Simulation summary

Task: estimate the PBEsol ΔSCF on r²SCAN+rVV10 geometries result for a surface Co atom (bonded to 7 Si, and to Si of the adsorbate; 0.4 Å below the adsorbate-free surface's top heavy atom) beside reacted SiCl4 (split into Cl2Si (on Co) and 2 × Cl (on Co and Si)) on CoSi$_{2}$(111) without adsorbates, its outer trilayer consisting of one Co plane between two Si planes (coverage 0.91 per nm²) (remark: its lab check passed, but had no case like this; its calibration, in a metal, may not carry over; other products may be lower).
Answer: BE(Co 2p3/2) relative to the Fermi edge with single-line experimental calibration 778.97 eV

Task: estimate the r²SCAN ΔSCF on r²SCAN+rVV10 geometries result for a surface Co atom (bonded to 9 Co, and to N of the adsorbate; 0.1 Å above the adsorbate-free surface's top heavy atom) beside intact adsorbed aniline on bare (0001)-oriented cobalt surface (coverage 1.19 per nm²) (remark: its lab check passed, but had no case like this; its calibration, in a metal, may not carry over; about the mean of a spin-split line).
Answer: BE(Co 2p3/2) relative to the Fermi edge with single-line experimental calibration 778.33 eV